Cm$_{4}$CN in P4$_{1}$22, No. 91 was studied in r2SCAN+rVV10, where its volume equals 22.6 A^3/atom.
Within r2SCAN+U, AlCrCuO$_{4}$ in Imma, No. 74 is found to have a volume of 9.8 A^3/atom.
MnTiO2(OH)2 in Fdd2 was studied in r2SCAN+U, where its volume equals 9.0 A^3/atom.
CrO$_{6}$SbY in P$\bar{3}$1c, No. 163 was studied in r2SCAN+U, where its volume equals 12.2 A^3/atom.
Within DFT (r2SCAN), CuFe$_{2}$Sb$_{2}$Ti$_{2}$ in R3m, No. 160 is found to have a volume of 15.8 A^3/atom.
CuNi$_{2}$ in Immm, No. 71 was studied in DFT (r2SCAN), where its volume equals 10.8 A^3/atom.
Within r2SCAN+rVV10, Mn$_{2}$S$_{4}$V in P4$_{1}$22, No. 91 is found to have a volume of 18.6 A^3/atom.
Within r2SCAN+rVV10, AsF$_{3}$ in Ama2, No. 40 is found to have a volume of 15.3 A^3/atom.